Computed values

At the r²SCAN+rVV10 level, the etch step (*Si)2(*SiH)SiCl + Cl2(g) → (*Si)(*SiH)SiCl2 + *SiCl (Cl2 breaking the Si-Si back bond) on Si(100)-(2×1), with one H on each dimer atom (1.18 nm² cell) (remark: not checked against measurements) shows a reaction energy relative to the separated reactants of -1.91 eV.

At the optB88-vdW//rev-vdW-DF2 level, dissociation of adsorbed AlFI$_{2}$ into AlI$_{2}$* and F* on Al-terminated ZrAl$_{3}$(110) (D0₂₃ structure) (remark: this method puts whole depositions too far uphill) shows a reaction energy with each species adsorbed separately of 0.23 eV.

At the rev-vdW-DF2 level, dissociation of adsorbed cyclo[CH$_{2}$CH$_{2}$CH$_{2}$CH$_{2}$CH$_{2}$] into cyclo[CH$_{2}$CH$_{2}$CH$_{2}$CH$_{2}$CH]* and H* on Pt(111) (remark: not checked against measurements) shows a reaction energy with each species adsorbed separately of -0.17 eV.

At the r²SCAN+rVV10//rev-vdW-DF2 level, the splitting of surface-bound CH$_{3}$OH into surface-bound CH$_{3}$O and one hydrogen adatom on ruthenium (0001) precovered with methylcyclopentadienyl at an areal density of 1.9 nm⁻² (1.59 nm² cell) (remark: not checked against measurements) shows a reaction energy with each species adsorbed separately of -0.90 eV.

According to RPBE//rev-vdW-DF2, the reaction Ti(CH3CH(CH3)O)* + H* → Ti* + CH3CH(CH3)OH* on Si/Ti-terminated Ti5Si3(0001) (remark: this method puts whole depositions too far uphill; the program warned about an electronic state) has a reaction energy with each species adsorbed separately of 2.19 eV.

At the r²SCAN+rVV10//rev-vdW-DF2 level, SiH$_{4}$(a) → SiH$_{3}$(a) + H(a) on Si-terminated t-MoSi$_{2}$(112) predosed to a coverage of 4.8 Cl atoms/nm² (1.24 nm² cell) (remark: not checked against measurements; the surface itself rearranges; the layer rearranges into a higher form than its reference, and a lower one may exist) shows a reaction energy with each species adsorbed separately of -0.45 eV.

At the optB88-vdW//rev-vdW-DF2 level, the NO(a) → N(a) + O(a) dissociation step on the Al-terminated NiAl(100) facet (remark: not checked against measurements) shows a reaction energy with each species adsorbed separately of -2.79 eV.

According to optB88-vdW//rev-vdW-DF2, the reaction Hf(N(CH3)2)4* → Hf(N(CH3)2)3* + N(CH3)2* on Si-terminated HfSi(210) (axes b < c < a) (remark: this method puts whole depositions too far uphill) has a reaction energy with each species adsorbed separately of -0.47 eV.

At the rev-vdW-DF2 level, the reaction Ta(NH2)Cp(CO)3* → Ta(NH2)Cp(CO)2* + CO* on N-terminated ε-TaN(10-11) (remark: this method puts whole depositions too far uphill) shows a reaction energy with each species adsorbed separately of -1.31 eV.

At the RPBE//r²SCAN+rVV10 level, the reaction NH2* → NH* + H* (ligand's decomposition on a metal; following NH3 → NH2* + H) on bare Ir(111) (1.02 nm² cell) (remark: not checked against measurements) shows a net energy change on reaction, ΔE of 0.05 eV.

At the RPBE//rev-vdW-DF2 level, the reaction Co(CH3C(O)CC(CH3)O)(acac)2* → Co(acac)2* + CH3C(O)CC(CH3)O* on Co/Si-terminated CoSi2(110) (acac: acetylacetonate) (remark: this method puts whole depositions too far uphill; the surface itself rearranges) shows a reaction energy with each species adsorbed separately of -0.87 eV.

According to optB88-vdW//rev-vdW-DF2, CC(O)O* → CO$_{2}$* + C* on Rh(100) (remark: not checked against measurements) has a reaction energy with each species adsorbed separately of -0.84 eV.

At the rev-vdW-DF2 level, the reaction HfCp2(NH)Cl* → HfCp2(NH)* + Cl* on Hf/N-terminated HfN(100) (remark: this method puts whole depositions too far uphill; an adsorbate's ring lies on the surface, and has nearly left its metal) shows a reaction energy with each species adsorbed separately of -0.46 eV.

At the optB88-vdW//rev-vdW-DF2 level, the dissociation of adsorbed SiH$_{4}$ into adsorbed SiH$_{3}$ and adsorbed H on the Si-terminated (011) surface of IrSi (b < a < c setting) precovered with 8.9 Cl per nm² (1.57 nm² cell) (remark: not checked against measurements) shows a reaction energy with each species adsorbed separately of -1.12 eV.

At the optB88-vdW//rev-vdW-DF2 level, the reaction N(CH3)3* → CH3N(CH2)CH3* + H* on Al/Ru-terminated RuAl(110) (remark: not checked against measurements) shows a reaction energy with each species adsorbed separately of -0.07 eV.

At the RPBE//r²SCAN+rVV10 level, the reaction H2(g) + Cl* → H* + HCl(g) (exchange with a surface group; the molecule's H atom bonds to the surface group's Cl atom, and the rest of the molecule stays on the surface) at a surface In atom on otherwise clean InP(111)A-2×2 (a neighbouring P bears H, 1.80 nm² cell) (remark: not checked against measurements) shows a reaction energy from separated reactants to separated products of 1.15 eV.

According to RPBE//rev-vdW-DF2, the dissociation of adsorbed CH$_{3}$CH(CH$_{3}$)O into adsorbed CH$_{3}$CH(CH$_{2}$)O and H on Si/Ti-terminated C54 TiSi$_{2}$(131) (a < b < c setting) (remark: not checked against measurements) has a reaction energy with each species adsorbed separately of 0.55 eV.

According to HSE06-D3(BJ)//r²SCAN+rVV10 with a ωB97M-V cluster correction, the etch step (*O)3Si(CH3) + Cl(g) → (*O)3Si(CH2•) + HCl(g) (Cl• taking H) on single-silanol-terminated (101) surface of α-cristobalite SiO$_{2}$ with a hydroxyl density of 4.9 nm⁻² (1.63 nm² cell) (remark: not checked against measurements; the product is barely a minimum; without the halogen atom's spin-orbit coupling) has an adsorbed product complex energy with respect to the isolated reactants of -0.15 eV.

According to r²SCAN+rVV10, the reaction Br* + H* → HBr(g) (recombinative desorption) at an adatom and the nearest rest atom (Ge-Br and Ge-H) on otherwise clean Ge(111)-2×2 with adatoms (1.66 nm² cell) (remark: not checked against measurements) has an E$_{rxn}$ to fully separated products of 1.64 eV.

At the rev-vdW-DF2 level, the reaction Al(N(CH3)2)2(acac)* → Al(N(CH3)2)2* + acac* on Al/Cu-terminated η2-CuAl(001) (axes b < c < a) (acac: acetylacetonate) (remark: this method puts whole depositions too far uphill) shows a reaction energy with each species adsorbed separately of 0.19 eV.

According to r²SCAN+rVV10, the etch step (*N)3Si(OH) + H2O(g) → (*N)2Si(OH)2 + *NH (H2O breaking the Si-N back bond) on non-crystalline Si$_{3}$N$_{4}$ with surface concentrations [NH$_{2}$] = 4.3 nm⁻² and [NH] = 4.3 nm⁻² (at the Si that starts bonded to O at 1.65, N at 1.73, N at 1.78 and N at 1.79 Å, whose 1.79 Å bond breaks, 1.16 nm² cell) (remark: not checked against measurements; its edge-sharing tetrahedra may be unusually reactive; one patch of a glass that a learned potential made; one site of one small amorphous model; the surface is metastable, as it has a lower form) has a product energy relative to the separated reactants of -1.72 eV.

According to rev-vdW-DF2, the reaction AlH(CH2CHCH2)* → Al(CH2CHCH2)* + H* on Al-terminated Ni2Al3(10-11) (remark: this method puts whole depositions too far uphill) has a reaction energy with each species adsorbed separately of 0.13 eV.

At the RPBE//r²SCAN+rVV10 level, the etch step (*GeH)(*Si)2Si(OH) + HF(g) + H2O(g) → (*GeH)(*Si)SiF(OH) + *SiH + H2O(g) (HF breaking the Si-Si back bond, with H2O as the proton's relay) on OH/H-terminated Si$_{0.5}$Ge$_{0.5}$(100) (OH on Si and H on Ge in each dimer, alternating sides of the row) (at the Si that starts bonded to O at 1.66, Si at 2.35, Si at 2.36 and Ge at 2.47 Å, whose 2.35 Å bond breaks, 1.22 nm² cell) (remark: not checked against measurements; one random arrangement of the alloy; other bonds change too) shows a reaction energy from separated reactants to separated products of -0.19 eV and an adsorbed product complex energy with respect to the isolated reactants of -0.17 eV.

According to r²SCAN+rVV10, the reaction O-H* + O-Ti(OiPr)3* → (O)2Ti(OiPr)2* + iPrOH (later ligand exchange; following O-H* + Ti(OiPr)4 → O-Ti(OiPr)3* + iPrOH; the grafted Ti is bonded to two O and one OH of the surface) on amorphous Ta2O5 with 4.7 OH per nm² (1.27 nm² cell) (remark: not checked against measurements; one patch of a glass that a learned potential made; the initial surface has a lower form) has an E$_{rxn}$ to fully separated products of 1.79 eV, a ΔE$_{rxn}$ (separated products, best site found) of 0.91 eV and an energy change of reaction up to the adsorbed products of -0.07 eV.

According to rev-vdW-DF2//r²SCAN+rVV10, the etch step SF4(g) → F (on 1 Mg) + SF3 (on 2 Mg and 1 O), with the surface's Mg-O parted (SF4 breaking its S-F bond) on clean (100) facet of MgO (1.41 nm² cell) (remark: not checked against measurements) has a product energy relative to the separated reactants of -0.73 eV.

At the optB88-vdW//rev-vdW-DF2 level, the elementary step NH$_{3}$* + I* → NH$_{2}$* + HI* on Mo(111) (remark: not checked against measurements) shows a reaction energy with each species adsorbed separately of 1.78 eV.

According to RPBE//rev-vdW-DF2, SiF$_{4}$_ads → SiF$_{3}$_ads + F_ads on silicon-terminated Mo$_{5}$Si$_{3}$(110) (remark: not checked against measurements) has a reaction energy with each species adsorbed separately of -0.09 eV.

At the r²SCAN+rVV10//rev-vdW-DF2 level, the cleavage of adsorbed SiH$_{3}$CH$_{3}$ to adsorbed SiH$_{2}$CH$_{3}$ plus adsorbed H on Ru/Si-terminated CsCl-type RuSi(110) precovered to 8.2 CH$_{3}$ per nm² (0.97 nm² cell) (remark: not checked against measurements; the surface itself rearranges; the layer rearranges into a higher form than its reference, and a lower one may exist) shows a reaction energy with each species adsorbed separately of -0.48 eV.

According to optB88-vdW//rev-vdW-DF2, the reaction Si3H8* + Cl* → SiH3SiH2SiH2* + HCl* on Ni-terminated δ-Ni2Si(100) (axes b < a < c) precovered with 5.7 Cl per nm² (1.05 nm² cell) (remark: not checked against measurements; an adsorbed state may be short-lived; it may split as it lands; an adsorbate has partly split) has a reaction energy with each species adsorbed separately of -0.04 eV.

At the rev-vdW-DF2 on r²SCAN+rVV10 geometries level, the reaction Hf-O + HF → Hf-F + H-O of one molecule with one Hf-O bond in amorphous La$_{2}$Hf$_{2}$O$_{7}$ network (at one typical bond) (remark: the same calculation in r2SCAN+rVV10 missed its lab check on reaction energies; a learned potential made the glass; the search is unsure in glasses with a metal; the attacked bond doesn't fully break) shows an energy of the product minus that of the free molecule plus the empty glass of 0.10 eV.

At the HSE06-D3(BJ)//r²SCAN+rVV10 with a CCSD(T) cluster correction level, the reaction Cl(g) + H* → HCl(g) (abstraction by a radical) at a surface C atom on 4H-SiC(000-1):H surface (0.98 nm² cell) (remark: not checked against measurements) shows a reaction energy from separated reactants to separated products of 0.02 eV.

At the RPBE//rev-vdW-DF2 level, the reaction ScCp2* → Sc(Cp)* + (Cp)* on Sc/Si-terminated ScSi(010) (axes c < a < b) (remark: this method puts whole depositions too far uphill) shows a reaction energy with each species adsorbed separately of 0.60 eV.